[LDA] C, 2D slab, bilayer, 0° twist, C atop C: electron work function = 4.65 eV
[r2SCAN+rVV10] FeBr2, sheet, two layers, parallel, Br over Fe: electron work function = 5.26 eV
[rev-vdW-DF2] S2Ta, 2D slab, bilayer, 0° twist, S atop S: electron work function = 6.15 eV
[PBE+D3(BJ)] HfSTe, 2D slab, bilayer, 180° twist, Te on top of Te (remark: doubtful): electron work function = 4.80 eV